DFT results

| compound | space group | theory | result |
|---|---|---|---|
| La2IrSi2 | Pbam | PBE | ρ_calc 8.22 g/cc; formation energy with respect to competing phases 95 meV/atom; energy of cohesion 5.78 eV/atom; DOS at E_F 0.52 per eV per atom |
| ZnCrF6 | R-3 | HSE06 | calculated minimum direct band gap 3.20 eV |
| CaZn2P2 | P-3m1 | r²SCAN | shear modulus 50 GPa; elastic modulus (E) 123 GPa |
| Li4CuCl5 | C2/m | PBEsol | total magnetic moment per atom 0.00 μB/atom |